crystal	symmetry	theory	result
Sc3CI5	P-1, no. 2	r²SCAN+rVV10	volume per atom 30.0 A^3/atom
Sc6Sn2CN	P4/mmm, no. 123	r²SCAN	unscreened Drude ħω_p 3.21 eV; lowest principal unscreened plasma frequency 3.00 eV; lowest plasmon frequency 14.63 eV; solar absorptance of an opaque sample 55 %; luminous transmittance T_lum for a 10 nm thin film 35 %; width of the hyperbolic region 0.00 eV
lithium aluminum layered double hydroxide chloride (LiAl2(OH)6Cl)	P63/mcm, no. 193	r²SCAN+rVV10	m*_DOS (electrons) 0.55 m_e; N_c at 300 K 1e+19 per cm³; gap to the next-higher conduction band 0.40 eV; effective mass of holes 5.8 m_e; m_h* (DOS) 10 m_e; effective valence band density of states (300 K) 8.1e+20 per cm³
CuPdSbSe3	P212121, no. 19	r²SCAN	band gap pressure coefficient -29.3 meV/GPa; calculated derivative of the band gap with respect to ln V 1.13 eV; calculated derivative of the smallest direct gap with respect to ln V 1.38 eV; bulk modulus B 38.6 GPa
CoNi2Rh	I-4m2, no. 119	r²SCAN	unscreened Drude ħω_p 6.04 eV; localized surface plasmon resonance quality factor −ε_1/ε_2 at 633 nm 0.41; solar absorptance of an opaque sample 29 %; luminous transmittance T_lum for a 10 nm thin film 14 %; width of the hyperbolic region 0.00 eV; ⟨ε_2^inter⟩ (800–2500 nm) 43
Ca2Ir2Ge2C	C2/m, no. 12	r²SCAN	ρλ figure of merit along the worst transport axis 45.8 ×10⁻¹⁶ Ω m²
LiCeYS4	Imma, no. 74	r²SCAN+rVV10	⟨V_Bader⟩(Li) 4.2 Å3; ⟨V_Bader⟩(Ce) 18.3 Å3; ⟨V_Bader⟩(Y) 14.3 Å3; ⟨V_Bader⟩(S) 34.8 Å3
Ba3SrAs2N	Immm, no. 71	r²SCAN+rVV10	elastic constant C11 54.5 GPa; elastic constant C12 22.1 GPa; elastic constant C13 25.5 GPa; elastic constant C22 91.8 GPa; elastic constant C23 25.2 GPa; elastic constant C33 78.6 GPa